First-principles data

| Crystal | Symmetry | Case | Theory | Result |
|---|---|---|---|---|
| Na2CdMnCl6 | R3 | neutral Mn interstitial, 30-atom cell, from the pure elements | DFT-PBEsol | energy of formation 2.45 eV |
| tetragonal V4WIr5(110) slab | P4/mmm, No. 123 | 3.9 Å thick film | PET-OMat-S (machine-learned potential) | surface energy per unit area 2.93 J/m^2 |